Simulation summary

low-density amorphous InGaZnO$_{4}$ (4.75 g/cm³), O atom (bonded to 2 In and 1 Ga; 3.49 Å from the defect) at an O vacancy holding one H (charge -1; as H on metal; the missing O was bonded to 3 In; nearest metals In at 1.6 Å, In at 1.9 Å, In at 2.1 Å, Zn at 3.0 Å and Zn at 3.3 Å) / r2SCAN (remark: not checked against measurements; a learned potential made the glass; it may ionize in a larger cell; metals trap two of the electrons, and in HSE06 such forms are almost never as stable as charge +1; without the cell's charged background, about 0.2 eV higher per unit of positive charge; with the core hole its sign may differ) / O 1s binding energy shift in the initial-state approximation, relative to the O mean in the pristine film -0.81 eV / ΔE$_{B}$(O 1s, initial state) with respect to the same site in the defect-free cell -0.33 eV